Calculations on CeNF (space group R-3m) (+5.4% shear strain between [1-100] and [0001]) with hybrid DFT (HSE06) yield a calculated energy gap of 2.19 eV.